Simulation summary

compound, symmetry, system, theory, remark, electron affinity χ [eV]
Ba₂TlPCl₂ (11-20), P-6m2, 8.9 Å film, r²SCAN, -, 2.15
NaAg₂Cl₃ (100), I4/mmm, 5.8 Å film, HSE, -, 3.31
aluminium oxychloride (AlOCl), Pca2₁, "2D form, 2 layers", rVV10, -, 4.17
LuH₂Br, -, "point defect v_Br⁰ in a sheet, 32-atom cell", r2SCAN+rVV10, -, 3.50
Ca₂LaBiO₆ (11-20), R-3, 9.0 Å film, r²SCAN, -, 3.75
YScAu2Ge2, P3m1, "(11-20) surface, 8.7 Å film", HSE, -, 3.85
cadmium(II) iodide (CdI₂), -, "point defect Te_I in a sheet, 1 in 24", HISS, -, 6.11
CdSn4Se5, I4/m, "(100) surface, 9.3 Å film", HSE, -, 3.47
K2NiF4-type C2S (001), -, 17.4 Å film, GGA-PBEsol, -, 0.86
BaCa₂Br₆ (11-20), P-31m, 11.0 Å film, vdW-DF2, -, 3.31
AgSbSe (010), Pnma, 6.4 Å film, LDA, -, 4.44
tellurium trioxide (TeO₃), C2/m, "2D form, 2 layers", TASK, -, 5.83
SiSSe, P2₁/c, "2D form, 2 layers", HISS, -, 2.89
thallous oxide (Tl₂O), R-3m, "2D form, 2 layers", rev-vdW-DF2, -, 4.00
Li₂PdI₆, -, 2D form, r²SCAN, -, 5.49
Cd₂SeTe (100), P4/nmm, 4.2 Å film, GGA-PBEsol, -, 4.14
Cs₃F₂Cl (10-10), P-3m1, 7.6 Å film, GGA-PBEsol, -, 1.24
InGaAlP₃ (010), Cc, 11.9 Å film, v2-sregTM, -, 4.05
AlAsSiS, P3m1, "sheet, 2 layers", r2SCAN+D4+SOC, doubtful, 4.63
InAl₂Sb₃ (010), Imm2, 20.0 Å film, r²SCAN, -, 4.10
Ca₂AuBi (110), Fm-3m, 5.3 Å film, HSE12, -, 2.77
CuGeAsSe (11-20), R3m, 7.9 Å film, BEEF-vdW, -, 4.90
silver indium diselenide (AgInSe₂), Pna2₁, "(100) facet, 3.7 Å film", HISS, -, 3.38
Ba₂Zn₂PAsO (010), Cm, 6.1 Å film, r²SCAN, -, 2.82
InGaAsSb (110), P222₁, 13.0 Å film, r2SCAN+rVV10+SOC, -, 4.08
B₄PAs₂Sb (11-20), R3m, 3.4 Å film, HSE, -, 3.89
Ag₂GeSSe₂ (100), Cmc2₁, 6.1 Å film, HISS, doubtful: this k-mesh is coarse for a metal, 3.83
barium orthosilicate (Ba₂SiO₄), P2₁/m, "(010) facet, 14.2 Å film", HLE16, -, 1.91
Rb₂NbO₃F (100), I4mm, 4.0 Å film, GGA-PBEsol, -, 1.01
KBH4, P42/nmc, "(001) surface, 6.5 Å film", HISS, -, 0.62
Cs₂CaF₄ (001), I4/mmm, 14.7 Å film, GGA-PBEsol, -, 0.58
molybdenum(VI) dichloride dioxide (MoO₂Cl₂), -, 2D form, HSE, -, 5.64